DFT results

SnS₂ (I4/m, no. 87), uniaxial strain ∥ [001]: +0.75% by DFT (PBEsol) => theoretical band-gap energy 0.21 eV [expt.: unstrained SnS2 (hexagonal, P-3m1): band gap = 2.3 eV]
W3MoSe8 (P-6m2), +1% uniaxial strain along [11-20] by r2SCAN+rVV10 => hole effective mass (harmonic mean over directions) 0.868 m₀